DFT results

Al6CrTa (space group P4/mmm, tetragonal)
functional: r2SCAN
remark: doubtful
formation energy: -0.27 eV/atom

ThSi2-type BaGe2 (space group I4_1/amd, tetragonal)
functional: LDA
formation energy: -0.57 eV/atom

AlBGaP3 (space group Cm, monoclinic)
functional: SCAN
formation energy: -0.41 eV/atom

Ga3In3S2Te4 (space group Cm, monoclinic)
functional: MACE-MPA-0+D3(BJ) (machine-learned potential)
formation energy: -0.35 eV/atom

Cu3AgAl3 (space group P1), P1 order with 42% unlike pairs
functional: HSE06
remark: doubtful: it includes the strain energy of another functional's geometry
formation energy: -0.09 eV/atom

clinopyroxene CaFeO6Si2, magnetic ordering: ferromagnetic
functional: LAK
remark: doubtful: it includes the strain energy of another functional's geometry
formation energy: -2.86 eV/atom
experiment: CaFeO6Si2 (hedenbergite, C2/c): formation enthalpy = -2845.4 kJ/mol, or -2.949 eV/atom (298 K)

MnScSn (space group Pnma, orthorhombic)
functional: r2SCAN
remark: doubtful: it includes the strain energy of another functional's geometry
formation energy: -0.45 eV/atom

B2InNSb2 (space group Cm, monoclinic)
functional: PBEsol
formation energy: 0.17 eV/atom

Ni2PdSc3 (space group P4/mmm, tetragonal)
functional: LDA
remark: doubtful: it includes the strain energy of another functional's geometry
formation energy: -0.63 eV/atom

Cl12NiTa2 (space group P-1, triclinic)
functional: MS-PBEl
remark: doubtful: it includes the strain energy of another functional's geometry
formation energy: -1.08 eV/atom

HgPb4Se5 (space group R-3m, rhombohedral)
functional: r2SCAN
formation energy: -0.56 eV/atom

Ga2GeNi12Ta (space group I4/mmm, tetragonal)
functional: MACE-MPA-0 (machine-learned potential)
formation energy: -0.31 eV/atom